ordered Mg0.75Zn0.25S [Cmmm, no. 65]
functional: r²SCAN+rVV10
E_form: -1.4 eV atom⁻¹

CoO2 [Pnnm, no. 58]
functional: r²SCAN+U
E_form: -0.9 eV atom⁻¹

Ta4GeTe2 [I4/mmm, no. 139]
functional: PBE
E_form: -0.1 eV atom⁻¹

Cs2NaGaF6 [Fm-3m, no. 225]
functional: PBE
E_form: -2.8 eV atom⁻¹